Computed values

Within r2SCAN with HSE06 band edges, rhenium substituting for tantalum in ferroelectric LiTaO3 is found to have a ZPL for capture of a valence-band hole (initial charge state +1) of 2.92 eV, a reorganization energy for hole capture by the q = +1 defect of 0.93 eV, a mean phonon energy Eph for capture of a hole by the +1 charge state of 84 meV, a lower bound on the Huang–Rhys factor S for hole capture in charge state +1 of 11.1, a classical barrier ΔEb for non-radiative hole capture in the +1 charge state of 1.06 eV and a FWHM at room temperature of the luminescence from hole capture by a centre of charge +1 of 0.68 eV.
Interstitial C in ZrSiO4 in I41/amd was studied in r2SCAN with HSE06 band edges (remark: a lower state may be missing), where its ZPL (e⁻ capture at q = +2) equals 3.28 eV, its E_rel (e⁻ capture at q = +2) equals 1.24 eV, its average phonon energy for electron capture in charge state +2 equals 117 meV, its Huang–Rhys factor (lower bound) for electron capture in the +2 charge state equals 10.6, its classical nonradiative multiphonon (NMP) barrier for electron capture in charge state +2 equals 0.84 eV and its emission bandwidth at room temperature for electron capture by a center of charge +2 equals 0.91 eV.